First-principles data

According to GGA-PBE, a two-dimensional structure of PtAsF (uniaxially strained in-plane by +1.5%, normal to a shortest lattice vector) has a calculated band gap of 1.90 eV. According to GGA-PBE, cubic IrAg₃N (Pm-3m, #221) (remark: doubtful) has a magnetic moment per atom of 0.15 Bohr magnetons per atom. At the r²SCAN level, zinc-blende ZnS (F-43m) (at 4 GPa) shows a calculated band gap of 2.95 eV. In the lab, ZnS (sphalerite, F-43m) at ambient pressure shows a band gap of 3.6 eV (at Γ). At the MS2 level, beta′-AgZn (Pm-3m) (-1% biaxial strain in the (001) plane) shows a near-Fermi-level density of states (DOS, window half-width ≈ 0.2 eV) of 0.242 states/eV per atom and an avg. Fermi velocity v_F of 14.14 10⁵ m/s. At the HSEsol level, tetragonal PbSn₄Te₅ (I4/mmm, #139) shows a calculated smallest direct gap of 0.329 eV. According to GGA-PBEsol, Mo2N (R-3m) (+0.75% uniaxial strain along [0001]) has an average transverse strain of -0.236 %. At the r²SCAN level, InB3As4 (P-43m) shows an atomic volume of 17.2 Å^3/atom. At the MACE-MPA-0+D3(BJ) (machine-learned potential) level, rhombohedral ordered Sc₀.₆In₀.₄N (R-3m, #166) shows an atomic volume of 11.7 Å^3/atom. At the WC level, hexagonal HgBeS₂ (P6₃mc, #186) shows an enthalpy of formation of -0.52 eV per atom. According to r²SCAN, monoclinic In₅N₂P₃ (Cm, #8) ((11-20) in-plane biaxial strain of -1%) has an atomic volume of 21.2 Å^3/atom. At the GGA-PBE level, AuFeSe2 (Amm2) shows an enthalpy of formation of 0.22 eV per atom. According to optB88-vdW, tetragonal ordered KTa₀.₅Nb₀.₅O₃ (P4mm, #99) (uniaxial strain ε = +0.75% along [100]) has a harmonic average of the effective mass of holes over crystal directions of 1.512 m₀. According to r²SCAN, orthorhombic Ga₅P₂Bi₃ (Imm2, #44) has a near-Fermi-level density of states (DOS, window half-width ≈ 0.2 eV) of 0.057 states/eV per atom. At the rev-vdW-DF2 level, Al6Se5S (Cm) shows an atomic volume of 24.6 Å^3/atom. At the DFT-LDA level, hexagonal CuGaS₂ (copper gallium sulfide) (P6₃/mmc, #194) shows an electron band mass of 0.29 m₀. Experimentally, CuGaS2 (I-42d) has an electron mass of 0.13 m_e (phase-shift-difference). According to PET-OMat-S (machine-learned potential), orthorhombic FePdNi₂ (Pmm2, #25) (+2.25% [010]/[100] shear strain) has a strain energy of 2.191 meV/atom and a shearing stress of 2.551 GPa.